crystal, symmetry, system, theory, remark, result, experiment
Y2PtCu, Fm-3m, -, PBEsol, -, mean density of states in a window of roughly ±0.2 eV centred on EF 0.626 states/eV per atom; mean magnitude of the group velocity on the Fermi surface 5.384 10⁵ m/s; arithmetic mean of the Voigt and Reuss shear moduli 38.52 GPa; modulus of elasticity (Hill average) 102.5 GPa; elastic tensor component C11 148.0 GPa; elastic tensor component C12 77.81 GPa, -
SnGe4Se4Te, R3m, -, r2SCAN+rVV10, -, volume per atom 24.6 Å3/atom, -
rhombohedral Ag2Pd3Sn2, "R3m, rhombohedral", in the unit cell of Mg2Pd3Sn2, r²SCAN, -, mean distance to the closest neighbouring atom 2.721 Å; mean radius of the first coordination shell around the silver site 2.984 Å, -
chalcopyrite cadmium tin diarsenide, "I-42d, tetragonal", -, PBEsol, -, unit cell dimension a 6.103 Å; c-axis length 12.00 Å; density 5.660 g/cm3; mean distance to the closest neighbouring atom 2.626 Å; minimum first-shell distance around As 2.624 Å; maximum first-shell As–neighbour separation r_max 2.632 Å, "a = 6.093 Å, density = 5.72 g/cm³ (chalcopyrite)"
MgZnSi2Sb3P, P1, -1.6% uniaxial strain along [001], HSE06, -, calculated Eg^dir 1.226 eV; E_strained − E_unstrained 1.795 meV atom⁻¹; uniaxial stress σ (positive in tension) -1.356 GPa, -
NiCuAl2, Cm, -, SevenNet-0 (machine-learned potential), -, volume per atom 12.8 Å3/atom, -
orthorhombic PbHgTe2, "Pmn21, orthorhombic", under an applied pressure of 1 GPa, r²SCAN, -, density 8.372 g/cm3; mean distance to the closest neighbouring atom 2.917 Å; mean Pb-site bond distance (CN = 4) 3.173 Å, -
monoclinic Cu2CdSiS2Te2, "C2, monoclinic", +2% uniaxial deformation along [001], PET-OMat-S (machine-learned potential), without LO-TO splitting, highest Γ-point phonon frequency 438 cm⁻¹, -
tetragonal CuIn2PSe2, "I-4m2, tetragonal", -, HSE06, -, electron effective mass m* 0.08 m_e, -
Ti3Fe2Ga3, P-62m, -, MACE-MPA-0 (machine-learned potential), -, E_form -0.41 eV/atom, -
CdAlSbSe, R3m, -, PBEsol, -, calculated bandgap energy 0.40 eV, -
HgAlSBr, Cm, -, MACE-MPA-0 (machine-learned potential), doubtful: it relaxed to a cell whose proportions differ from the given one's by over 8%, volume per atom 32.7 Å3/atom, -